* breaking of the Si-N bond by F⁻(aq) in silicon nitride modeled as the cluster SiF3-N(SiH3)2, associative attack at 1 molar etchant, with 4 more water molecules included explicitly: ωB97M-V/SMD//B3LYP-D4 (remark: this method missed its lab check; no saddle was found, so a constrained structure stands in for it; in ωB97M-V/SMD it lies below a neighboring minimum, so is no barrier from that side) Gibbs free energy of the first transition state (Si-F bond formation) relative to the separated reactants at 25 °C 28.9 kJ/mol
* the aqueous cleavage of the Si-N bond of SiF3-N(SiH3)2 (a cluster model of silicon nitride) by HF2⁻, no further explicit waters, etchant at 1 mol/L, associative path: ωB97M-V/C-PCM//B3LYP-D4 (remark: this method missed its lab check; no saddle was found, so a constrained structure stands in for it; in ωB97M-V/SMD it lies below a neighboring minimum, so is no barrier from that side; with so few waters the separated reactants lie too high, so the etchant seems too reactive) Gibbs free energy of the first transition state (Si-F bond formation) relative to the separated reactants at 25 °C 27.1 kJ/mol
* aqueous SiHF2-GeH3 + HF2⁻ reaction (Si–Ge cleavage, SiGe cluster model), associative attack at 1 molar etchant, with 3 more water molecules included explicitly: ωB97M-V/SMD//B3LYP-D4 (remark: this method missed its lab check) Gibbs free energy of the first transition state (Si-F bond formation) relative to the separated reactants at 25 °C 18.0 kJ/mol
* oxidation of the In–N bond in the InN cluster model In(OH)2(H2O)-NH2 by H2O2 in aqueous solution, 3 additional explicit water molecules, 1 M etchant, stepwise oxidation: ωB97M-V/SMD//B3LYP-D4 (remark: this method missed its lab check; includes the metal's uptake of water; the metal may hold too few waters) Gibbs free energy of the first transition state (In-O bond formation and H transfer) relative to the separated reactants at 25 °C 22.2 kJ/mol
* hydrolysis of Si-O in SiH3-OH by water with H3PO4 assisting, in aqueous solution, associative attack at 1 molar etchant, with 3 more water molecules included explicitly: r2SCAN-D4/SMD//B3LYP-D4 (remark: this method missed its lab check; in ωB97M-V/SMD it lies below a neighboring minimum, so is no barrier from that side) Gibbs free energy of the first transition state (Si-O bond formation and H transfer) relative to the separated reactants at 25 °C 45.4 kJ/mol, G(TS2) − G(separated reactants) for Si–O bond breaking with H transfer at 25 °C 46.1 kJ/mol
* the aqueous cleavage of the In-P bond of InCl2(H2O)-PH2 (a cluster model of InP) by acid hydrolysis with H3O⁺, 3 further explicit waters, etchant at 1 mol/L, hydrolysis: PBE0-D3(BJ)/SMD//B3LYP-D4 (remark: this method missed its lab check; includes the metal's uptake of water; the metal may hold too few waters) ΔG(TS1) relative to reactants at infinite separation, 2 H transfers, 25 °C 57.7 kJ/mol
* aqueous cleavage of the Ge-O bond of GeH(GeH3)2-OH (a cluster model of germanium) by water, neat H₂O, associative path, 3 added explicit H₂O: ωB97M-V/SMD//B3LYP-D4 (remark: this method missed its lab check; in ωB97M-V/SMD it lies below a neighboring minimum, so is no barrier from that side) G(TS1) − ΣG(isolated reactants) at 25 °C (Ge–O bond formation and 2 H transfers) 98.5 kJ/mol, free energy of the second transition state (Ge–O bond breaking and 2 hydrogen transfers) with respect to the isolated reactants at 25 °C 98.6 kJ/mol
* aqueous-phase hydrolysis of the Al-Sb linkage by H3O⁺ in the Al(OH)2(H2O)-SbH2 cluster representing AlSb, with 3 extra water molecules treated explicitly, 1 mol L⁻¹ etchant, via hydrolysis: LC-ωPBE-D3(BJ)/SMD//B3LYP-D4 (remark: this method missed its lab check; includes the metal's uptake of water; the metal may hold too few waters) relative free energy of transition state 1 from the separated reactants, Al–Sb dissociation, 25 °C 26.6 kJ/mol, ΔG(INT) relative to reactants at infinite separation, bond broken, no new group other than water on the metal, 25 °C -7.7 kJ/mol, Gibbs energy ΔG of transition state 2 (transfer of hydrogen) relative to the infinitely separated reactants at 25 °C -1.9 kJ/mol, ΔG of the product complex vs. separated reactants (25 °C) -74.4 kJ/mol